Computed values

Formula, Space group, Functional, Remark, Hole effective mass (harmonic mean over directions) [m₀]
SiO2, P6322, PBE, doubtful, 1.711